formula & theory & remark & upper-bound log10 k(p→∞) at 200 °C, with k in s⁻¹ & upper-bound log10 k(p→∞) at 300 °C, with k in s⁻¹ & upper-bound log10 k(p→∞) at 400 °C, with k in s⁻¹ \\
\hline
gas-phase reaction W(NEtMe)6 → W(NEtMe)5 + NEtMe & a collision-limit estimate on PBE0-D3(BJ) & not checked against measurements & 2.0 & 5.5 & 7.9 \\